Simulation summary

Ni2SiO4 (Fd-3m), Ca substituting for Ni, 1 in 16 by r²SCAN → lattice constant a 8.084 Å, mean distance from the doped site to its 6 nearest neighbours 2.219 Å, change in volume per atom 1.585 %
HfZr2In (P4/mmm) by r²SCAN → lattice constant a 4.451 Å, lattice constant c 4.438 Å, density 8.984 g/cm³, mean distance to the nearest neighbour 3.143 Å, mean distance from Zr to its 12 nearest neighbours 3.144 Å
Rh5Co8Ni3 (P3m1), platinum on the cobalt site (Pt_Co) (site 1 of 8), 4.17% Pt-doped by PBEsol → lattice constant a 2.575 Å, lattice constant c 32.62 Å, mean distance from the doped site to its 12 nearest neighbours 2.551 Å, change in volume per atom 0.783 %
Pt5PbP (P4/mmm) by r²SCAN → lattice constant a 3.975 Å, lattice constant c 7.291 Å, density 17.50 g/cm³, mean distance to the nearest neighbour 2.541 Å, mean distance from Pb to its 12 nearest neighbours 2.935 Å
Zr4Ir3Co (Pm) by r²SCAN → lattice constant a 5.329 Å, lattice constant b 4.400 Å, lattice constant c 6.088 Å, density 11.64 g/cm³, mean distance to the nearest neighbour 2.624 Å, mean distance from Ir to its 11 nearest neighbours 2.878 Å
rock-salt InN (Fm-3m), Cl substituting for N, 1 in 16 by r²SCAN → lattice constant a 4.754 Å, mean distance from the doped site to its 6 nearest neighbours 2.584 Å, change in volume per atom 5.997 %
InGaPSb (P3m1) by r²SCAN → lattice constant a 4.226 Å, lattice constant c 7.091 Å
ScAg3Al2 (P6_3/mmc), niobium on the scandium site (Nb_Sc), 1 of 6 replaced by r²SCAN → lattice constant a 4.496 Å, lattice constant c 11.94 Å, mean distance from the doped site to its 14 nearest neighbours 3.001 Å, change in volume per atom -0.783 %